With hybrid DFT (HSE06), we obtain for LiRuO3 [C2/c] a computed bandgap energy of 2.29 eV.

With hybrid DFT (HSE06), we obtain for BaAl₂ThO₆ [P1̄] a computed bandgap energy of 5.64 eV.

Calculations on Cd₃AsI₂Br [Pm] with hybrid DFT (HSE06) yield a computed bandgap energy of 1.86 eV.

With hybrid DFT (HSE06), we obtain for MgCdS₂ [P4₁2₁2] a computed bandgap energy of 3.33 eV.

With DFT (r2SCAN), we obtain for SrB₂O₂S₂ [Pbcn] a computed bandgap energy of 4.31 eV.

With HSEsol, we obtain for Cs₁₅AgPd₈I₁₆Cl₃₂ [Cm] a computed bandgap energy of 1.96 eV.

Calculations on Th₂Au₂In [P4/mbm] with DFT (r2SCAN) yield a computed bandgap energy of 0.00 eV.

Calculations on NdNi4Si [Cmmm] with DFT (r2SCAN) (remark: 4f levels left out) yield a computed bandgap energy of 0.00 eV.

With G0W0 with spin-orbit coupling, we obtain for BiIn2O3F3 [P2/c] a computed bandgap energy of 4.09 eV.

With DFT (r2SCAN), we obtain for Sc2GeTe [P4/nmm] a computed bandgap energy of 0.00 eV.

Calculations on CaAl₂C₂ [P3̄m1] with hybrid DFT (HSE06) yield a computed bandgap energy of 1.60 eV.

With hybrid DFT (HSE06), we obtain for La2HgO2Te2 [P42/nmc] a computed bandgap energy of 1.50 eV.